Q: What does r2SCAN give for O on C's site next to O on C's site in 4H-SiC (P63mc) (in its lowest form at each charge) (remark: not checked against measurements)?
A: The lowest principal value of the elastic dipole (positive if it expands the crystal) (charge -1, Fermi level at the valence band top) is -1.3 eV, the middle principal value of the elastic dipole (positive if it expands the crystal) (charge -1, Fermi level at the valence band top) is 2.0 eV and the highest principal value of the elastic dipole (positive if it expands the crystal) (charge -1, Fermi level at the valence band top) is 12.4 eV.

Task: estimate the ωB97M-V//ωB97X-D3(BJ) result for gaseous Bi(NMe2)2⁻ (anion of: bis(dimethylamido)bismuth).
Answer: ground-state spin multiplicity 1

Task: estimate the ωB97M-V/C-PCM//B3LYP-D4 result for the aqueous cleavage of the Si-O bond of Si(OH)-O at a corner of the prism Si6O9, on the edge between its two triangles, whose other corners bear H (a cluster model of SiO2) by HF (3 extra explicit H2O, [etchant] = 1 M, associative pathway) (remark: this method missed its lab check).
Answer: Gibbs energy of the reactant complex relative to the separated reactants (25 °C) 26.3 kJ/mol, Gibbs energy of the first transition state relative to the separated reactants (Si-F forms, 25 °C) 54.8 kJ/mol, Gibbs energy of the first intermediate relative to the separated reactants (adduct, 25 °C) 54.7 kJ/mol, Gibbs energy of the second transition state relative to the separated reactants (2 H transfers, 25 °C) 63.9 kJ/mol, Gibbs energy of the second intermediate relative to the separated reactants (adduct, 25 °C) 57.6 kJ/mol and Gibbs energy of the third transition state relative to the separated reactants (Si-O breaks, 25 °C) 61.2 kJ/mol

Task: estimate the PBEsol result for Ni5Ga3Sn2 (Cmcm) (r2SCAN structure, axes a < c < b).
Answer: ballistic conductance per area (across the (001) plane) 0.460 ×10¹⁵ S/m², ballistic conductance per area (across the (100) plane) 0.704 ×10¹⁵ S/m², ballistic conductance per area (across the (010) plane) 0.504 ×10¹⁵ S/m², ballistic conductance per area (across the (110) plane) 0.704 ×10¹⁵ S/m², ballistic conductance per area (across the (101) plane) 0.694 ×10¹⁵ S/m² and ballistic conductance per area (across the (011) plane) 0.500 ×10¹⁵ S/m²

Q: What does HISS give for F_O in ferroelectric orthorhombic HfO₂ (O site with 3 Hf ligands, mean bond length 2.10 Å, net spin moment 0 μB when the charge is +1 and 1 μB when it is 0) (remark: one charge is never the lowest (negative U); the host itself traps this carrier about as well; this method missed its lab check)?
A: The transition level above valence band (+1/0) is 6.41 eV and the transition level below conduction band (+1/0) is 0.56 eV.

Task: estimate the LAK on r2SCAN geometries result for a Ga atom (neighbours O at 1.80, 1.87, 1.87 and 1.90 Å; nearest metal In at 3.03 Å; 4.41 Å from the defect) at an O vacancy (charge +1; the missing O was bonded to 2 Ga and 1 Zn; nearest metals Ga at 1.1 Å, Zn at 2.1 Å, Ga at 2.8 Å, Ga at 3.0 Å and Ga at 3.2 Å) in amorphous InGaZnO₄ (a-InGaZnO₄) (remark: not checked against measurements; a learned potential made the glass; the isotropic part lacks core polarization; this form is never the stable one in HSE06).
Answer: isotropic ⁶⁹Ga hyperfine coupling 53.3 MHz, principal ⁶⁹Ga hyperfine value (smallest in size) 50.6 MHz, principal ⁶⁹Ga hyperfine value (middle in size) 50.8 MHz and principal ⁶⁹Ga hyperfine value (largest in size) 58.7 MHz

Task: estimate the collision theory for hard spheres 5 Å across result for vapor-phase SiF₂ insertion into a bond of In(CH₃)₃ producing In(SiF₂CH₃)(CH₃)₂ (remark: not checked against measurements; no saddle was found, and the real rate may be far lower; may be far slower at low pressure).
Answer: log10 of an upper bound on the rate constant in cm³ molecule⁻¹ s⁻¹ (100 °C, high-pressure limit) -9.5, log10 of an upper bound on the rate constant in cm³ molecule⁻¹ s⁻¹ (200 °C, high-pressure limit) -9.4, log10 of an upper bound on the rate constant in cm³ molecule⁻¹ s⁻¹ (300 °C, high-pressure limit) -9.4 and log10 of an upper bound on the rate constant in cm³ molecule⁻¹ s⁻¹ (400 °C, high-pressure limit) -9.4

Q: What does rev-vdW-DF2 give for O migration toward the Ni/Si-terminated (111) face of NiSi from just beneath it (axes b < a < c, 1.3 O atoms/nm², from its most stable site 2.15 to 4.3 Å deep to that up to 2.15 Å deep) (remark: not checked against measurements; a lower minimum on the inner side makes the barrier from there higher; rough, as the saddle is mainly a motion of other atoms; the saddle leads to a state with a displaced host atom)?
A: The zero-point correction to the barrier is -0.02 eV and the rate prefactor (300 °C) is 6.3e+12 s⁻¹.

Q: What does r2SCAN give for Ge at the Σ5 (310)[001] symmetric tilt grain boundary in bcc Mo (substituting on the most compressed Mo site, one solute atom per 0.78 nm²) (remark: this method missed its lab check)?
A: The segregation energy from a substitutional site in bulk Mo (negative if bound) is 0.03 eV.

Q: What does PBEsol give for Sc+Nb co-substituted Hf₀.₅Zr₀.₅O₂ with the tetragonal P42/nmc structure (cation-site fractions: 12.5% Sc, 12.5% Nb) (fully relaxed Hf₁₂Zr₁₂Sc₄Nb₄O₆₄ supercell, one special quasi-random structure) (remark: not checked against measurements)?
A: The shortest edge of the pseudocubic cell is 5.040 Å, the middle edge of the pseudocubic cell is 5.053 Å and the longest edge of the pseudocubic cell is 5.168 Å.

Task: estimate the r2SCAN+rVV10 result for layered hexagonal (held flat) GaN with Mg on 12.5% of the cation sites and Zr on 12.5% of the cation sites (stress-free, one quasi-random Ga36Mg6Zr6N48 cell).
Answer: volume per cation site 23.14 Å³ and c/a ratio 1.366

Q: What does CCSD(T)//ωB97X-D3(BJ) give for the gas-phase dissociative ionization e⁻ + C2F5Cl → C2F5⁺ + Cl + 2 e⁻ (parent molecule: chloropentafluoroethane)?
A: The thermochemical threshold energy at 0 K is 12.88 eV.

Q: What does LDA give for wz-AlN:Mg,Hf with 16.7% Mg and 16.7% Hf as percentages of all cation sites (zero pressure, single Al₃₂Mg₈Hf₈N₄₈ SQS realization, uniform (no nucleation or domain walls) switching through the layered hexagonal structure) (remark: not checked against measurements)?
A: The switching barrier is 70.7 meV per formula unit, the energy of the reversed state relative to the start, with the dopants left in place is -6.7 meV per formula unit and the spontaneous polarization (half the charge switched along c) is 116.3 μC/cm².

Task: estimate the HSE06 + transition-state theory with r2SCAN prefactors result for O vacancy in amorphous In–Ga–Zn–O with a cation ratio In:Ga:Zn of 1:3:2 (averaged over samples) (remark: a learned potential made the glass; not checked against measurements).
Answer: log10 of the defect's diffusivity in cm²/s (charge +2, at 100 °C) -22.7, log10 of the defect's diffusivity in cm²/s (charge +2, at 200 °C) -18.2, log10 of the defect's diffusivity in cm²/s (charge +2, at 300 °C) -15.2 and log10 of the defect's diffusivity in cm²/s (charge +2, at 400 °C) -13.2

Q: What does harmonic transition-state theory on rev-vdW-DF2 give for the reaction Ru(chd)(CO)* → Ru(chd)* + CO* on Ru(10-15) (chd: 1,3-cyclohexadiene) (remark: this method missed its lab check on barriers)?
A: The log10 of the forward rate constant in s⁻¹ (200 °C) is 12.1, the log10 of the forward rate constant in s⁻¹ (300 °C) is 12.4, the log10 of the forward rate constant in s⁻¹ (400 °C) is 12.6 and the log10 of the backward rate constant in s⁻¹ (300 °C, per site at unit coverages) is 9.4.

Q: What does HSE06 on r2SCAN geometries give for an O atom (bonded to 2 In and 1 Ga; 2.50 Å from the defect) at an O vacancy holding one H (charge -1; as H on metal; the missing O was bonded to 3 In and 1 Ga; nearest metals In at 1.6 Å, In at 1.7 Å, In at 2.5 Å, In at 3.3 Å and In at 3.4 Å) in a-InGaZnO (In:Ga:Zn = 4:1:1) (remark: such values missed their lab check; a learned potential made the glass; it may ionize in a larger cell; metals trap two of the electrons, and in HSE06 such forms are almost never as stable as charge +1)?
A: The quadrupole coupling C_Q of ¹⁷O is 6.21 MHz.

Q: What does r2SCAN give for F at the coincidence interface of Mo(110) with Ti(0001) (most stable site, one solute atom per 1.05 nm², matched at 15:14 surface cells, rotated by 0.4°, Ti strained by 1.4% and -0.6%) (remark: an idealized interface, with no sites tried inside the Ti; the partner has distorted; a lower, rearranged form isn't counted)?
A: The shortest F-Ti distance from the solute is 2.04 Å, the Hirshfeld magnetic moment of the F solute is 0.01 μB and the Voronoi volume of the F solute is 12.6 Å³.

Q: What does LAK on r2SCAN geometries give for an In atom (bonded to 6 O at 2.13 to 2.26 Å) in amorphous In₂O₃ (a-In₂O₃) (pristine structure from quench run 4) (remark: such values missed their lab check, which had only other elements; a learned potential made the glass)?
A: The quadrupole coupling C_Q of ¹¹⁵In is 118 MHz.

Task: estimate the harmonic transition-state theory on optB88-vdW//rev-vdW-DF2 result for Mo(NH₃)F₄(ad) → Mo(NH₂)F₄(ad) + H(ad) on β-Mo₂N(001) (Mo/N-terminated) (remark: the same calculation in rev-vdW-DF2 missed its lab check on barriers).
Answer: log10 of the forward rate constant in s⁻¹ (200 °C) 1.9, log10 of the forward rate constant in s⁻¹ (300 °C) 3.6, log10 of the forward rate constant in s⁻¹ (400 °C) 4.8 and log10 of the backward rate constant in s⁻¹ (300 °C, per site at unit coverages) -0.1

Q: What does harmonic transition-state theory on r2SCAN+rVV10//rev-vdW-DF2 give for SiHI₃* decomposition to SiHI₂* + I* on the Si termination of C49-TiSi₂(021) in the a < c < b cell setting (remark: the same calculation in rev-vdW-DF2 missed its lab check on barriers; the saddle is mainly another motion than the bond's breaking)?
A: The log10 of the forward rate constant in s⁻¹ (200 °C) is 11.4, the log10 of the forward rate constant in s⁻¹ (300 °C) is 11.6, the log10 of the forward rate constant in s⁻¹ (400 °C) is 11.7 and the log10 of the reaction probability per collision from the gas (300 °C) is -1.1.

Q: What does HSE06-D3(BJ)//r2SCAN+rVV10 give for the etch reaction YF3(s) + H2(g) → YHF2(g) + HF(g) of periodic bulk crystal of YF₃ (Pnma) (remark: only r2SCAN+rVV10 has a lab check's verdict)?
A: The overall reaction energy per atom removed is 6.74 eV.

Q: What does RPBE give for a Si dangling bond (backed by two Si and one O) near the interface of HfO2/nitrided SiO2 on Si(001) (0.4 Å into the Si from interface 4, the lower (001) face of Si against SiO2, total charge 0, reaction: Si• + H2 → Si-H + H) (remark: one path at one site in one model; the released atom ends up bonded, not free; more than one step, with one saddle converged; the same calculation in HSE06 missed its lab check)?
A: The energy of the transition state relative to the neutral dangling bond alone and H2 in the gas is 1.25 eV.

Q: What does HSE06 give for an Al atom (bonded to 5 O at 1.80 to 1.92 Å; 0.8 Å into the amorphous Al2O3 from the interface) in a stack of orthorhombic HfO2(100) on amorphous Al2O3 (remark: one small model of the interface)?
A: The intrinsic-atomic-orbital (IAO) charge of Al (ground state) is 1.27 e.

Task: estimate the harmonic transition-state theory on RPBE//rev-vdW-DF2 result for Al(Me-amd)(CH₃)(a) → Al(CH₃)(a) + Me-amd(a) over RhAl(110) with Al/Rh termination (Me-amd: N,N'-dimethylacetamidinate).
Answer: log10 of the forward rate constant in s⁻¹ (200 °C) 5.7, log10 of the forward rate constant in s⁻¹ (300 °C) 6.7, log10 of the forward rate constant in s⁻¹ (400 °C) 7.4 and log10 of the backward rate constant in s⁻¹ (300 °C, per site at unit coverages) 8.0

Q: What does transition-state theory on HSE06-D3(BJ)//r2SCAN+rVV10 give for the ligand transfer F* + Si(CH3)4 → CH3* + SiF(CH3)3, which hands CH3 to a top Mg atom (originally bonded to 5 F) on MgF₂ (110) (A = 1.58 nm² per surface cell) (remark: r2SCAN+rVV10 missed its lab check on barriers)?
A: The log10 of the rate constant of crossing the barrier in s⁻¹ (from the adsorbed state, 150 °C) is -17.2, the log10 of the rate constant of crossing the barrier in s⁻¹ (from the adsorbed state, 250 °C) is -11.4 and the log10 of the rate constant of crossing the barrier in s⁻¹ (from the adsorbed state, 350 °C) is -7.4.

Task: estimate the r2SCAN result for HfIr3B4 (P63/m) (r2SCAN structure).
Answer: ballistic conductance per area (across the (0001) plane) 0.515 ×10¹⁵ S/m², ballistic conductance per area (across the (10-10) plane) 0.288 ×10¹⁵ S/m², ballistic conductance per area (across the (11-20) plane) 0.287 ×10¹⁵ S/m² and ballistic conductance per area (across the (10-11) plane) 0.476 ×10¹⁵ S/m²

Task: estimate the PBEsol (partly with r2SCAN force constants) + T-matrix and Boltzmann transport result for Hᵢ in β-Ga₂O₃ (q = +1, w/o free-carrier scattering, directional avg.) (remark: the same calculation in r2SCAN missed its lab check on dopants that give free carriers; the defect's scattering is probably a little low; rough, as an atom is too loosely held to be harmonic).
Answer: lattice thermal conductivity at 300 K (1e17 defects/cm³) 17.0 W/(m K), lattice thermal conductivity at 300 K (1e18 defects/cm³) 16.9 W/(m K), lattice thermal conductivity at 300 K (1e19 defects/cm³) 16.6 W/(m K), lattice thermal conductivity at 300 K (1e20 defects/cm³) 14.8 W/(m K) and lattice thermal conductivity at 300 K (1e21 defects/cm³) 10.0 W/(m K)

Task: estimate the harmonic transition-state theory on r2SCAN+rVV10//rev-vdW-DF2 result for the surface reaction Al(Me-amd)I(ads) → Al(Me-amd)(ads) + I(ads) on IrAl(110) with mixed Al/Ir termination (Me-amd: N,N'-dimethylacetamidinate) (remark: the same calculation in rev-vdW-DF2 missed its lab check on barriers).
Answer: log10 of the forward rate constant in s⁻¹ (200 °C) 11.4, log10 of the forward rate constant in s⁻¹ (300 °C) 11.6, log10 of the forward rate constant in s⁻¹ (400 °C) 11.7 and log10 of the backward rate constant in s⁻¹ (300 °C, per site at unit coverages) 7.9

Q: What does ωB97M-V//r2SCAN+rVV10 give for the etch reaction LiF(s) + 2 NH3(g) → LiF(NH3)2(g) of bulk LiF (Fm-3m) (remark: only r2SCAN+rVV10 has a lab check's verdict)?
A: The overall reaction energy per atom removed is 1.33 eV.

Q: What does r2SCAN + transition-state theory give for an O vacancy in amorphous In-Ga-Zn oxide (In:Ga:Zn = 1:3:6) (154-atom sample no. 4) (remark: a learned potential made the glass; not checked against measurements; corrected for the glass's own relaxation)?
A: The log10 of the defect's diffusivity in cm²/s (at 100 °C, Fermi level at the conduction band minimum, with trapping at charge 0) is -15.2, the log10 of the defect's diffusivity in cm²/s (at 200 °C, Fermi level at the conduction band minimum, with trapping at charge 0) is -12.2, the log10 of the defect's diffusivity in cm²/s (at 300 °C, Fermi level at the conduction band minimum, with trapping at charge 0) is -10.2 and the log10 of the defect's diffusivity in cm²/s (at 400 °C, Fermi level at the conduction band minimum, with trapping at charge 0) is -8.9.

Q: What does rev-vdW-DF2//r2SCAN+rVV10 give for the reaction O-H* + PH3 → O-PH2* + H2 on amorphous Si₂N₂O functionalized with NH₂ at 1.7/nm², OH at 3.4/nm² and NH at 3.4/nm² (slab cell with a surface area of 1.18 nm²) (remark: not checked against measurements; its edge-sharing tetrahedra may be unusually reactive; one patch of a glass that a learned potential made; the slab has a lower form)?
A: The reaction energy (from the separated reactants to the separated products) is 0.12 eV.

Q: What does ωB97M-V/SMD//B3LYP-D4 with no outer waters give for the aqueous ligand exchange [TiCl₂(H₂O)₄]²⁺ + Cl⁻ → [TiCl₃(H₂O)₃]⁺ + H₂O (remark: this method missed its lab check; the method's mean absolute error on like measurements is 8.1 log units)?
A: The log10 of the binding constant at 25 °C is 15.4 and the standard Gibbs energy of reaction at 25 °C is -87.7 kJ/mol.